DFT results

monoclinic Zr3PbO2 (No. 7) by r²SCAN+rVV10 -> volume 17 Å³/atom
Ca3Mn4Bi4Te (R-3m) by r²SCAN+rVV10 -> volume 28 Å³/atom